## Ga6Fe5Mn in Immm, orthorhombic
hybrid DFT (HSE06) results
remark: not the ground state; doubtful: it includes the strain energy of another functional's geometry
energy of formation: -0.01 eV per atom

## MoBr3 in Pm-3m
SCAN results
remark: not the ground state; doubtful: the result may owe much to the strain of another method's geometry
density of states within about 0.2 eV of the Fermi level: 0.482 states/eV per atom
mean Fermi velocity: 1.649 10⁵ m/s
spin polarisation near the Fermi level: 100 %
largest spin moment on one atom: 2.361 μB

## Sr2TiPt4Ga3 in P-4m2
DFT (r2SCAN) results
calculated band gap: 0.00 eV

## Ru6Sc2B in Fm-3m, cubic
DFT (LDA) results
density of states within about 0.2 eV of the Fermi level: 1.394 states/eV per atom

## ZnSc6S2 in P-62c, hexagonal
OFR2 results
remark: doubtful: it includes the strain energy of another functional's geometry
energy of formation: -0.85 eV per atom

## Heusler InPd2Mn
DFT-PBEsol results
orbital moment of the most magnetic element: 0.012 μB

## Pb2Te2Se in Cmcm, orthorhombic
SevenNet-l3i5 (machine-learned potential) results
lowest optical phonon at the zone centre (negative if imaginary): -73.49 cm⁻¹

## C4H10N2O4 in P212121, orthorhombic
rVV10 results
remark: without LO-TO splitting
top optical phonon: 3422 cm⁻¹

## BaNaP in F-43m, cubic
DFT (LDA) results
bulk modulus: 34 GPa

## 2H-tungsten disulfide in P63/mmc, hexagonal, sheared by +2.4% between the [1-100] and [0001] axes
rVV10 results
energy relative to the unstrained cell: 0.473 meV/atom
shear stress: 0.332 GPa

## CoCrMn14 in P4/mmm, tetragonal
MACE-MPA-0 (machine-learned potential) results
volume: 11.3 Å³ per atom

## SnBr2 (tin(II) bromide) in P-3m1, trigonal
revTPSS results
remark: doubtful: it includes the strain energy of another functional's geometry
energy of formation: -0.85 eV per atom
expt.: SnBr2 (Pnma): formation enthalpy = -63.6 kcal/mol, or -0.919 eV/atom (single crystal, 298 K)